Calculated properties

2H-MoTe2 in P63/mmc, interstitial N by r²SCAN+rVV10 -> distance from the N atom to its nearest neighbour, Mo (charge -1) 2.03 Å